Calculated properties

At the PET-OMat-S (machine-learned potential) level, rhombohedral ordered Ga₁.₅Al₀.₅NAs (R3m) (remark: without LO-TO splitting) shows a highest Γ-point phonon frequency of 645 cm⁻¹.